Within DFT (r2SCAN), Na4GaCl5 (space group C2/m) (+2% biaxial strain in the (001) plane, other dimensions held) is found to have a m_h* (harmonic average over directions) of 2.368 mₑ, an E_strain of 2.733 meV atom⁻¹ and a ⟨σ_∥⟩ (tension positive) of 1.151 GPa.
Within DFT-PBEsol, Ta2V3W (space group R-3m) (-1% biaxial strain in the (11-20) plane) is found to have an E_strain of 3.489 meV atom⁻¹ and a ⟨σ_∥⟩ (tension positive) of -3.631 GPa.